Simulation summary

[r2SCAN] SiC (space group F-43m), silicon on the carbon sublattice at the C-core 90° Shockley partial dislocation, Burgers vector 1/6⟨112⟩, line along ⟨110⟩, glide plane (111), core structure: glide set, with the double-period reconstruction, one defect per 12.3 Å of line (remark: this method missed its lab check in Si): dislocation binding energy for a Fermi level 0.52 eV above the valence band maximum, positive if attractive = 3.10 eV, dislocation binding energy for a Fermi level 1.72 eV above the valence band maximum, positive if attractive = 3.10 eV
[dielectric-dependent r2SCAN hybrid on r2SCAN geometries] GaAs (space group F-43m), substitutional Be on the Ga site at the Ga-core vacancy-type Frank partial, 1/3⟨111⟩ partial dislocation, line along ⟨110⟩, fault in the (111) plane, core configuration of lowest energy found, periodic images of the defect 16.0 Å apart along the line (remark: the same calculation in r2SCAN missed its lab check in Si; includes the potential of a charged line, which depends on the cell): segregation energy to the dislocation for charge state -1, sign chosen so that positive means attraction = 0.15 eV
[r2SCAN] Si (space group Fd-3m), He interstitial at the interstitial-type Frank partial dislocation, Burgers vector 1/3⟨111⟩, line along ⟨110⟩, fault plane (111), core structure: 5/7 ring, with every atom fourfold, one defect per 15.4 Å of line (remark: this method missed its lab check): dislocation binding energy for a Fermi level 0.16 eV above the valence band maximum, positive if attractive = 0.39 eV, dislocation binding energy for a Fermi level 0.42 eV above the valence band maximum, positive if attractive = 0.39 eV